RuRhTi2 in P4/mmm; PBEsol; mass density 8.726 g cm⁻³; mean NN distance 2.646 Å; a-axis length 4.295 Å; length of lattice vector c 3.092 Å; Ti-site bond length averaged over the 8 nearest neighbours 2.646 Å
rock-salt HfN in Fm-3m; PBE; mass density 13.71 g cm⁻³; mean NN distance 2.267 Å; a-axis length 4.534 Å; Hf-site bond length averaged over the 6 nearest neighbours 2.267 Å [expt.: density 13.94 g/cm³ (cubic, theoretical density), a = 4.518 Å (fcc)]
cadmium difluoride in P3121; r²SCAN; mass density 6.432 g cm⁻³; mean NN distance 2.232 Å; a-axis length 5.298 Å; length of lattice vector c 4.792 Å; shortest Cd nearest-neighbor distance 2.232 Å [expt.: CdF2 (Fm-3m): density 6.39 g/cm³]
ordered PtS0.75Se1.25 in P3m1, ordered P3m1 structure with 12% unlike-atom pairs; r2SCAN+D3(BJ); mass density 8.720 g cm⁻³; mean NN distance 2.463 Å; a-axis length 3.657 Å; length of lattice vector c 20.90 Å
GeAs2STe3 in R3m; rev-vdW-DF2; mass density 5.879 g cm⁻³; mean NN distance 2.779 Å; a-axis length 4.021 Å; length of lattice vector c 38.56 Å; As-site bond length averaged over the 6 nearest neighbours 2.862 Å
HfVO4 in P-4m2; PBE; mass density 7.758 g cm⁻³; a-axis length 3.490 Å; length of lattice vector c 5.157 Å; V-site bond length averaged over the 4 nearest neighbours 1.965 Å
AuCuNiSn in F-43m; PBEsol; mass density 12.06 g cm⁻³; mean NN distance 2.696 Å; a-axis length 6.225 Å; Au-site bond length averaged over the 8 nearest neighbours 2.696 Å
TiSi2C2Sn in P3m1; PBEsol; mass density 4.669 g cm⁻³; mean NN distance 2.026 Å; a-axis length 3.158 Å; length of lattice vector c 10.16 Å; Ti-site bond length averaged over the 3 nearest neighbours 2.628 Å